Simulation summary

Crystal & Case & Method & Remark & Transition level above valence band of amorphous Hf0.5Zr0.5O2 (+1/-1) [eV] \\
\hline
an O vacancy with added F near the interface of amorphous Hf0.5Zr0.5O2 on amorphous SiO2 & 0.3 Å into the amorphous Hf0.5Zr0.5O2 from interface 1 & HISS & one site in one model; includes a wider rearrangement of the stack; its depth differs with its charge; the same calculation in HSE06 missed its lab check & 4.61 \\